DFT results

periclase (magnesium monoxide), Sc_Mg-H_i, charge +1, spin 1/2, about C3v symmetry, nucleus: Mg with 6 O at 2.06 to 2.14 Å, 3.62 Å from the atom with the most spin, mean of 6 alike
functional: DFT-HSE06
remark: this charge is never the stable one
quadrupole coupling eQVzz/h of ²⁵Mg: -1.91 MHz
field-gradient asymmetry η: 0.35
net spin on the atom (in its Voronoi cell): 0.002 electrons